At the harmonic transition-state theory on RPBE//rev-vdW-DF2 level, the reaction Ru(Me-amd)2(CO)2* → Ru(Me-amd)2(CO)* + CO* on Ru(10-15) precovered with 5.9 Al per nm² (1.69 nm² cell, Me-amd: N,N'-dimethylacetamidinate) (remark: only an estimate, as no saddle converged; may be too fast, as any rise to the separated fragments isn't counted; further bonds break past the saddle) shows a log10(kf/s⁻¹) at 200 °C of 10.7, a log10(kf/s⁻¹) at 300 °C of 11.2, a log10(kf/s⁻¹) at 400 °C of 11.6 and a log10 of the reaction probability per incident gas molecule at 300 °C of -5.0.
At the harmonic transition-state theory on RPBE//rev-vdW-DF2 level, the reaction Rh(EtCp)(cod)* → Rh(cyclo[C(CHCH3)CHCHCHCH])(cod)* + H* on Rh(211) precovered with 7.9 O per nm² (1.78 nm² cell, cod: 1,5-cyclooctadiene) (remark: the barrier may be too high, as the path starts above the reactants' lowest state; the surface itself rearranges; the layer rearranges into a higher form than its reference, and a lower one may exist; may be too fast, as any rise to the separated fragments isn't counted; the reactant is unbound in this method, so this means little) shows a log10(kf/s⁻¹) at 200 °C of -3.4, a log10(kf/s⁻¹) at 300 °C of -0.5 and a log10(kf/s⁻¹) at 400 °C of 1.5.